Calculated properties

Compound & System & Method & Remark & Core-level Si 2p3/2 binding energy (from the vacuum level of the adsorbate-free surface, calibrated to one measured line) [eV] & Core-level Si 2p3/2 binding-energy shift (relative to the substrate's own line) [eV] \\
\hline
a-SiO$_{2}$ (4.1 OH/nm²) & surface Si atom (bonded to 3 O, and to O of the adsorbate; 1.2 Å below the adsorbate-free surface's top heavy atom) beside reacted CO2 (inserted into a surface Si-O bond), coverage 0.69 per nm² & HSE06 ΔSCF on r²SCAN+rVV10 geometries & its lab check passed, but had no case like this; one small patch, and a learned potential made the glass; the surface is metastable, as it has a lower form; other products may be lower & 109.33 & 0.42 \\